[Cu(NH2OH)3(H2O)3]²⁺(aq), octahedral, doublet, ligand bound by 1 O on N and 2 amine N, protonated at O on N ×2 and amine N; ligand, in any protonation state: hydroxylamine
functional: B3LYP-D4/C-PCM with no outer waters
bond length from Cu to the ligand's O on N: 2.022 Å
bond distance between the copper centre and the ligand's amine N atom: 2.037 Å
r_min(Cu–O_water): 2.079 Å
max. copper–water bond length r(Cu–Ow): 2.414 Å